Calculated properties

Within r²SCAN, initial state alone, AgHgSI (P212121) (element: S) is found to have an average S 2p3/2 binding energy in the initial-state approximation of 161.18 eV and a span of 2p3/2 core-level energies over all sulfur sites without final-state effects of 0.00 eV.